Compound  Symmetry  System  Functional  Remark  Result
V$_{5}$Se$_{4}$  I4/m  without spin polarization  r²SCAN  -  mean atomic volume 17.0 A^3/atom
GdSnTe  P4/nmm  -  Boltzmann equation in r2SCAN+rVV10  without scattering by electrons or spins; metallic, and in good metals electrons carry most of the heat; the lattice part leaves out scattering by electrons, so may be too high  κ$_{L}$ anisotropy (max/min) at 300 K from the r²SCAN phonon BTE 2.22; lattice thermal conductivity along the least conductive direction at 300 K (BTE, r2SCAN) 2.77 W/mK; isotropically averaged lattice contribution to the thermal conductivity at 300 K (vdW-corrected r2SCAN) 5.02 W/mK